FeIr2 in P-3m1
functional: MACE-MPA-0 (machine-learned potential)
shear modulus (Hill average): 151.2 GPa
Young's modulus (Hill average): 385.3 GPa
elastic constant C11: 549.1 GPa
elastic constant C12: 198.6 GPa
elastic constant C13: 146.1 GPa
elastic constant C33: 489.6 GPa

PtNaKAs2 in Cmcm
functional: MACE-MPA-0 (machine-learned potential)
shear modulus (Hill average): 8.25 GPa
Young's modulus (Hill average): 21.81 GPa
highest zone-centre vibration of the computed cell: 241.8 cm⁻¹
Poisson's ratio (Hill average): 0.322
longitudinal speed of sound in a polycrystal: 2.437 km/s
transverse speed of sound in a polycrystal: 1.250 km/s

AlGa5As4Sb2 in Pmm2
functional: PBEsol
shear modulus (Hill average): 37.32 GPa
Young's modulus (Hill average): 93.44 GPa
Poisson's ratio (Hill average): 0.252
Vickers hardness (empirical estimate): 5.636 GPa

Rb2NaIrBr6 in P-3m1
functional: PET-OMAD-S+D3(BJ) (machine-learned potential)
shear modulus (Hill average): 4.58 GPa
Young's modulus (Hill average): 12.27 GPa
elastic constant C11: 37.96 GPa
elastic constant C12: 11.23 GPa
elastic constant C13: 3.17 GPa
elastic constant C33: 16.24 GPa

La4AsPSe2 in C2
functional: PET-OMAD-S (machine-learned potential)
shear modulus (Hill average): 20.91 GPa
Young's modulus (Hill average): 57.00 GPa
highest zone-centre vibration of the computed cell: 221.9 cm⁻¹
energy of mixing from La2AsSe and La2PSe in the C2/c structure: 0.981 meV/atom
Poisson's ratio (Hill average): 0.363
longitudinal speed of sound in a polycrystal: 3.983 km/s

ordered Ba1.5Sr0.5CuSi2O7 in Cm
functional: HSE06
shear modulus (Hill average): 44.21 GPa
Young's modulus (Hill average): 114.3 GPa
largest spin moment on one atom: 0.783 μB
energy of mixing from Ba2CuSi2O7 and Sr2CuSi2O7 in the P-421m structure: -0.043 meV/atom
Poisson's ratio (Hill average): 0.292
longitudinal speed of sound in a polycrystal: 5.810 km/s

InSe2 in C2/m
functional: rVV10
shear modulus (Hill average): 13.99 GPa
Young's modulus (Hill average): 36.93 GPa
Poisson's ratio (Hill average): 0.320

AgLaSrSTe2 in Cmcm
functional: PET-MAD-S 1.6+D3(BJ) (machine-learned potential)
shear modulus (Hill average): 26.89 GPa
Young's modulus (Hill average): 67.58 GPa
Poisson's ratio (Hill average): 0.257
longitudinal speed of sound in a polycrystal: 3.721 km/s
transverse speed of sound in a polycrystal: 2.129 km/s
elastic Debye temperature: 229.2 K

HfNbPt14 in Cmmm
functional: PET-MAD-S 1.6 (machine-learned potential)
shear modulus (Hill average): 82.49 GPa
Young's modulus (Hill average): 219.9 GPa
highest zone-centre vibration of the computed cell: 192.4 cm⁻¹
energy of mixing from HfPt7 and NbPt7 in the I4/mmm structure: -2.789 meV/atom
Poisson's ratio (Hill average): 0.333
longitudinal speed of sound in a polycrystal: 4.059 km/s

Al3W2MoO12 in C2/m
functional: CHGNet 0.3.0 (machine-learned potential)
shear modulus (Hill average): 66.75 GPa
Young's modulus (Hill average): 176.5 GPa
highest zone-centre vibration of the computed cell: 778.0 cm⁻¹
Poisson's ratio (Hill average): 0.322
longitudinal speed of sound in a polycrystal: 6.312 km/s
transverse speed of sound in a polycrystal: 3.233 km/s

NaK2H3Cl6 in C2/m
functional: PET-OMAD-S (machine-learned potential)
shear modulus (Hill average): 3.11 GPa
Young's modulus (Hill average): 8.65 GPa
highest zone-centre vibration of the computed cell: 1137 cm⁻¹
energy of mixing from KHCl2 and NaHCl2 in the R-3m structure: 1.589 meV/atom
Poisson's ratio (Hill average): 0.392
longitudinal speed of sound in a polycrystal: 3.319 km/s

ordered Ba0.25Sr0.25Ca0.5AuIn in C2/m
functional: MACE-MPA-0 (machine-learned potential)
shear modulus (Hill average): 18.18 GPa
Young's modulus (Hill average): 47.15 GPa
highest zone-centre vibration of the computed cell: 169.6 cm⁻¹
energy of mixing from SrCaAu2In2 and BaCaAu2In2 in the P-3m1 structure: 3.439 meV/atom
Poisson's ratio (Hill average): 0.297
longitudinal speed of sound in a polycrystal: 2.830 km/s